{"compound": "triclinic C₅H₁₀N₇NaO₂ (010)", "space_group": "P1̄", "system": "terminated by H over O", "method": "r2SCAN+rVV10", "energy of occupied surface states above the valence band maximum [eV]": 0.14, "direction-averaged surface stress (tensile positive) [N/m]": 0.1}
{"compound": "K3La(AsO4)2", "space_group": "P21", "system": "(001) surface, ending in O (out of KAsO) over KAs (out of KAsO) and O", "method": "DFT (r2SCAN)", "energy of occupied surface states above the valence band maximum [eV]": 0.87, "E_CBM − ESS (lowest unoccupied surface state) [eV]": 0.17, "direction-averaged surface stress (tensile positive) [N/m]": 0.6}
{"compound": "monoclinic barium vanadium oxide Ba₃V₄O₁₃ (201̄)", "space_group": "C2/c", "system": "terminated by O over O and VO₃", "method": "DFT (r2SCAN)", "energy of occupied surface states above the valence band maximum [eV]": 0.41, "direction-averaged surface stress (tensile positive) [N/m]": 0.8}
{"compound": "monoclinic lanthanum titanium oxide La₂Ti₄O₁₁ (001)", "space_group": "C2/c", "system": "terminated by 2 O over LaTiO", "method": "DFT (r2SCAN)", "energy of occupied surface states above the valence band maximum [eV]": 0.23, "direction-averaged surface stress (tensile positive) [N/m]": 2.2}
{"compound": "8H-ZnS", "space_group": "P63mc", "system": "(21-30) surface, ending in half a plane of Zn2S2 over Zn3S3", "method": "DFT (r2SCAN)", "energy of occupied surface states above the valence band maximum [eV]": 0.97, "direction-averaged surface stress (tensile positive) [N/m]": 0.0}
{"compound": "monoclinic Pr(HF)(BF₄)₂F (100)", "space_group": "P2₁/m", "system": "terminated by F (out of F₃B) over F, B (out of FB), 2 F, F (out of FB), F₂B (out of F₃B) and Pr", "method": "DFT (r2SCAN)", "remark": "4f levels left out", "energy of occupied surface states above the valence band maximum [eV]": 1.04, "E_CBM − ESS (lowest unoccupied surface state) [eV]": 0.51, "direction-averaged surface stress (tensile positive) [N/m]": 0.5}
{"compound": "orthorhombic GeSe (201)", "system": "terminated by Se over Se and 2 Ge", "method": "r2SCAN+rVV10", "energy of occupied surface states above the valence band maximum [eV]": 0.11, "direction-averaged surface stress (tensile positive) [N/m]": 0.2}
{"compound": "monoclinic La₃SbO₃ (100)", "space_group": "C2/m", "system": "terminated by O over La₂Sb", "method": "DFT (r2SCAN)", "energy of occupied surface states above the valence band maximum [eV]": 0.33, "direction-averaged surface stress (tensile positive) [N/m]": 0.9}
{"compound": "Rb3Er(PO4)2", "space_group": "P-3m1", "system": "(10-10) surface, ending in Rb (out of RbPO) over O, PO (out of RbPO) and 2 O", "method": "DFT (r2SCAN)", "energy of occupied surface states above the valence band maximum [eV]": 0.66, "direction-averaged surface stress (tensile positive) [N/m]": 0.9}
{"compound": "trigonal SrSiTeO₆ (112̄2)", "space_group": "P312", "system": "terminated by O over O", "method": "DFT (r2SCAN)", "energy of occupied surface states above the valence band maximum [eV]": 0.97, "E_CBM − ESS (lowest unoccupied surface state) [eV]": 0.85, "direction-averaged surface stress (tensile positive) [N/m]": 1.1}
{"compound": "tetragonal Sr₂ZnMoO₆ (100)", "system": "terminated by O over O", "method": "DFT (r2SCAN)", "energy of occupied surface states above the valence band maximum [eV]": 0.47, "direction-averaged surface stress (tensile positive) [N/m]": 0.8}
{"compound": "triclinic CoV₂O₆ (100)", "system": "terminated by 2 O over O, 2 V and 2 O", "method": "r2SCAN+U", "energy of occupied surface states above the valence band maximum [eV]": 0.12, "direction-averaged surface stress (tensile positive) [N/m]": 0.5}
{"compound": "monoclinic barium vanadium oxide Ba₂V₃O₉ (101̄)", "space_group": "P2₁", "system": "terminated by O (out of BaO) over Ba (out of BaO) and O", "method": "DFT (r2SCAN)", "energy of occupied surface states above the valence band maximum [eV]": 0.33, "direction-averaged surface stress (tensile positive) [N/m]": 0.7}
{"compound": "tilasite (CaMg(AsO₄)F)", "system": "(110) face, terminated by O over CaAsO", "method": "DFT (r2SCAN)", "energy of occupied surface states above the valence band maximum [eV]": 1.05, "direction-averaged surface stress (tensile positive) [N/m]": 1.9}
{"compound": "MgMnSe2", "space_group": "P-4m2", "system": "(112) surface, ending in MgMnSe2 over MgMnSe2", "method": "r2SCAN+rVV10", "energy of occupied surface states above the valence band maximum [eV]": 0.28, "E_CBM − ESS (lowest unoccupied surface state) [eV]": 0.12, "direction-averaged surface stress (tensile positive) [N/m]": 0.1}
{"compound": "monoclinic C₉H₄MnN₂O₄ (103̄)", "space_group": "P2₁/c", "system": "terminated by O (out of C₃ONH) over H (out of COH₂), C (out of MnC₂ON), CH (out of C₂OH), CO (out of C₂OH), MnCON (out of MnC₂ON), COH (out of COH₂), C₃ONH, 2 C, C₃NH (out of C₃ONH) and COH₂", "method": "r2SCAN+rVV10", "energy of occupied surface states above the valence band maximum [eV]": 0.13, "direction-averaged surface stress (tensile positive) [N/m]": 0.1}
{"compound": "orthorhombic Na₂UO₂(BO₃)", "space_group": "Cmcm", "system": "(001) face, terminated by half a layer of Na over O", "method": "r2SCAN+U", "energy of occupied surface states above the valence band maximum [eV]": 0.14, "direction-averaged surface stress (tensile positive) [N/m]": 0.7}
{"compound": "orthorhombic yttrium ruthenium oxide Y₃RuO₇ (011)", "space_group": "C222₁", "system": "terminated by O over 2 O", "method": "DFT (r2SCAN)", "energy of occupied surface states above the valence band maximum [eV]": 0.55, "direction-averaged surface stress (tensile positive) [N/m]": 1.8}
{"compound": "Mn2Si(P2O7)2", "space_group": "C2/c", "system": "(001) surface, ending in O over O and P", "method": "r2SCAN+U", "energy of occupied surface states above the valence band maximum [eV]": 1.04, "direction-averaged surface stress (tensile positive) [N/m]": -1.7}
{"compound": "Ba2SnS3F2", "space_group": "Pnma", "system": "(111) surface, ending in 2 S over half a plane of Sn, half a plane of S and Sn", "method": "DFT (r2SCAN)", "energy of occupied surface states above the valence band maximum [eV]": 0.84, "E_CBM − ESS (lowest unoccupied surface state) [eV]": 0.37, "direction-averaged surface stress (tensile positive) [N/m]": 0.4}
{"compound": "tetragonal indium molybdenum oxide In₂MoO₆ (100)", "space_group": "P4₂/mnm", "system": "terminated by O over 2 O", "method": "DFT (r2SCAN)", "energy of occupied surface states above the valence band maximum [eV]": 0.25, "direction-averaged surface stress (tensile positive) [N/m]": 0.4}
{"compound": "orthorhombic barium gadolinium gold selenide BaGdAuSe₃ (010)", "space_group": "Cmcm", "system": "terminated by half a layer of Ba over 2 Se", "method": "r2SCAN+rVV10", "energy of occupied surface states above the valence band maximum [eV]": 0.17, "E_CBM − ESS (lowest unoccupied surface state) [eV]": 0.19, "direction-averaged surface stress (tensile positive) [N/m]": -0.3}
{"compound": "monoclinic LiSrBO₃ (100)", "space_group": "P2₁/c", "system": "terminated by O over Li", "method": "DFT (r2SCAN)", "energy of occupied surface states above the valence band maximum [eV]": 0.41, "E_CBM − ESS (lowest unoccupied surface state) [eV]": 0.41, "direction-averaged surface stress (tensile positive) [N/m]": -0.4}
{"compound": "double perovskite NaNd₂IrO₆ (010)", "system": "terminated by O over O", "method": "DFT (r2SCAN)", "remark": "4f levels left out", "energy of occupied surface states above the valence band maximum [eV]": 0.14, "direction-averaged surface stress (tensile positive) [N/m]": -0.3}